Calculated properties

clean monoclinic ZrO2(-111) surface, surface Zr atom (bonded to 6 O, and to O of the adsorbate; 1.2 Å below the adsorbate-free surface's top heavy atom) beside reacted SiMe3(OH) (split into C3H9OSi (on Zr) and H (on O)), surface coverage 0.75 nm⁻² by r2SCAN+rVV10 (remark: other products may be lower) -> distance from Zr to its nearest bonded O neighbour 2.13 Å, maximum bond distance r_max(Zr–O) 2.35 Å, bond length between surface Zr and adsorbate O 2.00 Å